According to r2SCAN+rVV10, an isolated slab with 5 metal-atom layers built from bulk P21/c Hf₀.₅Zr₀.₅O₂ in the (100) orientation (Hf and Zr in alternate planes, bare) (remark: not checked against measurements) has a d_1,2 (cation layers numbered from the higher-E_vac surface) of 2.201 Å, a d_2,3 (cation layers numbered from the higher-E_vac surface) of 2.796 Å, a d_3,4 (cation layers numbered from the higher-E_vac surface) of 2.214 Å and a d_4,5 (cation layers numbered from the higher-E_vac surface) of 2.736 Å.
At the r2SCAN+rVV10 level, an isolated HfO₂(111) slab of 3 cation planes built from the cubic P4̄3m phase (bare, held to its symmetry) (remark: not checked against measurements; keeps its phase only while its symmetry is held) shows a d_1,2 (cation layers numbered from the higher-E_vac surface) of 2.873 Å and a d_2,3 (cation layers numbered from the higher-E_vac surface) of 2.873 Å.